Computed values

When the band of the bend of CH bonded to two C and Hf (mixed with the rock of CH3 bonded to N; the 3rd highest in wavenumber of 6 such; 2 modes per cell) at the reacting site after the step Si-H* + HfCp(NMe2)3 → Si-Hf(C5H5)(NMe2)2* + HNMe2 on H-terminated Si(100)-(2×1) (one H per dimer atom) (1.2 nm² surface cell) is calculated with r2SCAN+rVV10 (remark: not checked against measurements; this method's intensities are noisy on Si and Ge, and weak ones by twofold or more; the product may have lower forms), the integrated IR absorption intensity per cell, polarised along the surface normal is 0.2 km/mol. We ran PBEsol on the band of the Si-O stretch of OH bonded to Ru and Si (mixed with the motion of the slab's own bonds; bend of CH bonded to two C and Ru; one mode per cell) at the reacting site after the step O-H* + Ru(EtCp)(dmpd) → O-Ru(EtCp)* + Hdmpd (dmpd = 2,4-dimethylpentadienyl) on α-cristobalite SiO2(101) with 4.9 single silanols per nm² (1.6 nm² cell) (remark: not checked against measurements; the product may have lower forms; rough, from few k-points) and found that its per-cell infrared absorption intensity summed over x and y in the surface plane is 98 km/mol.